First-principles data

With PET-OMAD-S (machine-learned potential), we obtain for TaIrSi in F-43m a Voigt–Reuss–Hill shear modulus of 57.29 GPa, a Young's modulus (Voigt–Reuss–Hill average) of 156.0 GPa, an elastic stiffness c11 of 243.7 GPa, an elastic stiffness c12 of 160.4 GPa, an elastic stiffness c44 of 70.91 GPa and a ν_H of 0.362.
Calculations on Sc2InGa2N5 in I4mm with PET-OMAD-S (machine-learned potential) yield a V/N of 11 Å³ per atom.
With PET-OMAD-S (machine-learned potential), we obtain for beryllium selenide (BeSe) in P4_2/mnm a V/N of 18 Å³ per atom.
When unstrained AlSb (cubic, F-43m) is measured, the thermal conductivity is 0.57 W/(cm K) (300 K). With GGA-PBEsol, we obtain for AlSb in F-43m (+2% uniaxial strain along [110]) a lowest zone-center optical phonon frequency (negative if imaginary) of 305.9 cm-1, a mean phonon thermal conductivity κ_ph at a temperature of 300 K of 42.10 W m-1 K-1 and a directionally averaged lattice thermal conductivity at 300 K without isotope scattering of 43.24 W m-1 K-1.
Calculations on PbSnSSe in P2/m (uniaxial [100] strain of -1.5%) with GGA-PBEsol yield a V/N of 26 Å³ per atom.
With HSE06, we obtain for Ti3CN2 in P-3m1 (remark: doubtful: it includes the strain energy of another functional's geometry) an enthalpy of formation of -1.6 eV per atom.
With MS0, we obtain for W3VC2Si2 in P3m1 (on the lattice of W3TiC2Si2) a calculated bandgap of 0.0 eV.
With PET-OMat-S (machine-learned potential), we obtain for Ca3BrCl5 in Amm2 a bulk modulus B_0 of 29 GPa.
Calculations on ZrTiZn in P4/nmm (lattice fixed to that of ZrTiCu) with HSE06 yield an average DOS within approximately ±0.2 eV of the Fermi level of 0.813 states/eV per atom.
Calculations on Ta6CN5 in P-6m2 with HSE06 yield an average DOS within approximately ±0.4 eV of the Fermi level of 0.183 states/eV per atom.
With GGA-PBEsol, we obtain for SrAlLaIn in P4mm a V/N of 29 Å³ per atom.
With optB86b-vdW, we obtain for A15 Nb3Si (uniaxial [110] strain of +1%) an average DOS within approximately ±0.2 eV of the Fermi level of 1.357 states/eV per atom, a strain energy E_s of 0.993 meV/atom and a uniaxial stress (+ tensile, − compressive) of 1.928 GPa.
With PET-OMat-S (machine-learned potential), we obtain for La2Zn3NiAl2 in P3m1 a Voigt–Reuss–Hill shear modulus of 31.93 GPa, a Young's modulus (Voigt–Reuss–Hill average) of 82.49 GPa, an elastic stiffness c11 of 124.2 GPa, an elastic stiffness c12 of 49.48 GPa, an elastic stiffness c13 of 48.40 GPa and an elastic stiffness c33 of 73.64 GPa.
With r²SCAN, we obtain for Bi4As2SeS3 in Cm a mean S NN distance of 2.605 Å and a mean Se NN distance of 2.681 Å.
Calculations on BaAl2Sn3 in P6/mmm with GGA-PBEsol (remark: doubtful: it relaxed to a cell whose proportions differ from the given one's by over 8%) yield a ρλ along the c-axis of 8.478 10⁻¹⁶ Ω m².
With revTPSS, we obtain for orthorhombic VIr (uniaxial strain ∥ [100]: -1.5%, transverse dimensions constant) a ⟨v_F⟩ of 2.904 10⁵ m/s.
Calculations on KLiCu2Br4 in I222 with HSEsol yield a V/N of 27 Å³ per atom.
With HSE06+BSE, we obtain for HfSn3O8 in Pm an index of refraction n at a wavelength of 589 nm accounting for electron-hole attraction of 2.043.
With r²SCAN, we obtain for ScBi2SbS6 in P1 (uniaxial [001] strain of +2.4%) a unit cell dimension a of 8.047 Å, a unit-cell parameter b of 8.075 Å, a lattice constant c of 8.348 Å, a volumetric mass density of 4.822 g/cm^3, a mean NN distance of 2.550 Å and a shortest S nearest-neighbour distance of 2.450 Å.
Calculations on BeZnSe2 in P3m1 (-1.5% uniaxial strain along [0001]) with GGA-PBEsol yield a calculated bandgap of 2.3 eV.
With GGA-PBEsol, we obtain for full-Heusler TaFe2Al in Fm-3m (under 16 GPa pressure) a lowest zone-center optical phonon frequency (negative if imaginary) of 240.4 cm-1, a mean phonon thermal conductivity κ_ph at a temperature of 300 K of 41.40 W m-1 K-1 and a directionally averaged lattice thermal conductivity at 300 K without isotope scattering of 41.80 W m-1 K-1.
Calculations on CsScS2 in P63/mmc with PET-MAD-S 1.6 (machine-learned potential) yield a V/N of 26 Å³ per atom.
With HSE06, we obtain for CaIn3 in Fm-3m (remark: doubtful: it includes the strain energy of another functional's geometry) an enthalpy of formation of -0.2 eV per atom.
With GGA-PBEsol, we obtain for Co2AgSi2 in P4/mbm an electrical resistivity at 300 K of 13 uOhm cm.
Calculations on NiCuIn in F-43m with PET-OMat-S (machine-learned potential) yield a lowest zone-center optical phonon frequency (negative if imaginary) of 135.4 cm-1.
Calculations on CoCrO3 in R-3 with GGA-PBEsol yield an enthalpy of formation of -1.5 eV per atom.
Calculations on cubic hafnium(IV) nitride (uniaxial strain ∥ [110]: +3%, transverse dimensions constant) with r²SCAN yield a strain energy E_s of 8.559 meV/atom and a uniaxial stress (+ tensile, − compressive) of 7.208 GPa.
Calculations on MgBe2Se3 in Cc with r²SCAN yield an effective mass of electrons of 0.37 m0.
With GGA-PBEsol, we obtain for SrNi2Si in Pmmn a V/N of 18 Å³ per atom.
With HSE06, we obtain for LiFeO6Cl in P312 a V/N of 10 Å³ per atom.
Calculations on Ti4PtZn in Cmmm (lattice fixed to that of Hf4PtZn) with WC yield an average DOS within approximately ±0.2 eV of the Fermi level of 1.000 states/eV per atom.
With r²SCAN, we obtain for MgHg2Se2Te in Imm2 a V/N of 31 Å³ per atom.